{"compound": "GaAl2NP2", "space_group": "P3m1", "method": "DFT (r2SCAN)", "reciprocal of the direction-averaged inverse hole effective mass [mₑ]": 0.319}
{"compound": "BaCaScNbO6", "space_group": "F-43m", "method": "DFT-LDA", "remark": "doubtful", "reciprocal of the direction-averaged inverse hole effective mass [mₑ]": 1.308}
{"compound": "Rb5KO2Te", "space_group": "No. 123", "method": "mBEEF", "remark": "doubtful", "reciprocal of the direction-averaged inverse hole effective mass [mₑ]": 1.602}
{"compound": "Li2CdSnTe4", "space_group": "I-4", "method": "DFT (PBEsol)", "reciprocal of the direction-averaged inverse hole effective mass [mₑ]": 0.333, "modulus of rigidity (Hill average) [GPa]": 9.43, "aggregate Young's modulus Y (VRH) [GPa]": 25.18, "single-crystal elastic constant C11 [GPa]": 32.10, "single-crystal elastic constant C12 [GPa]": 19.98, "single-crystal elastic constant C13 [GPa]": 22.50}
{"compound": "RbZn4P3", "space_group": "R-3m", "method": "DFT (PBEsol)", "remark": "doubtful: the gap is so narrow that the bands may be inverted", "reciprocal of the direction-averaged inverse hole effective mass [mₑ]": 0.209}
{"compound": "Sn2PbSSeTe", "space_group": "No. 107", "method": "DFT (r2SCAN)", "remark": "doubtful: the gap is so narrow that the bands may be inverted", "reciprocal of the direction-averaged inverse hole effective mass [mₑ]": 0.141}
{"compound": "Ga3BN2P2", "space_group": "P-4m2", "method": "DFT-LDA", "remark": "doubtful", "reciprocal of the direction-averaged inverse hole effective mass [mₑ]": 0.249}
{"compound": "MgCdZn5Se7", "space_group": "R3m", "method": "SCAN+rVV10", "reciprocal of the direction-averaged inverse hole effective mass [mₑ]": 0.427}
{"compound": "CsSrInI6", "space_group": "No. 149", "method": "r2SCAN+D3(BJ)", "remark": "doubtful", "reciprocal of the direction-averaged inverse hole effective mass [mₑ]": 6.354}
{"compound": "NaBrCl2", "space_group": "P63/mmc", "method": "DFT (PBEsol)", "remark": "doubtful", "reciprocal of the direction-averaged inverse hole effective mass [mₑ]": 2.145}
{"compound": "YSc2AlN4", "space_group": "No. 65", "method": "rSCAN", "reciprocal of the direction-averaged inverse hole effective mass [mₑ]": 0.384}
{"compound": "SrLaNO", "space_group": "No. 160", "method": "DFT (PBEsol)", "reciprocal of the direction-averaged inverse hole effective mass [mₑ]": 1.530, "modulus of rigidity (Hill average) [GPa]": 52.68, "aggregate Young's modulus Y (VRH) [GPa]": 135.6, "single-crystal elastic constant C11 [GPa]": 190.8, "single-crystal elastic constant C12 [GPa]": 75.15}
{"compound": "Hf2PbSiO8", "space_group": "Cmm2", "method": "DFT (r2SCAN)", "reciprocal of the direction-averaged inverse hole effective mass [mₑ]": 2.027}
{"compound": "RbK4CuSb2", "space_group": "No. 166", "method": "PBEsol+D4+SOC", "reciprocal of the direction-averaged inverse hole effective mass [mₑ]": 0.755, "modulus of rigidity (Hill average) [GPa]": 5.68, "aggregate Young's modulus Y (VRH) [GPa]": 15.40, "single-crystal elastic constant C11 [GPa]": 34.75, "single-crystal elastic constant C12 [GPa]": 12.82}
{"compound": "lithium aluminum selenide (LiAlSe2)", "space_group": "No. 164", "method": "DFT (r2SCAN)", "reciprocal of the direction-averaged inverse hole effective mass [mₑ]": 0.497}
{"compound": "ordered InTe0.5Se0.5", "space_group": "No. 160", "method": "mBEEF", "reciprocal of the direction-averaged inverse hole effective mass [mₑ]": 0.193}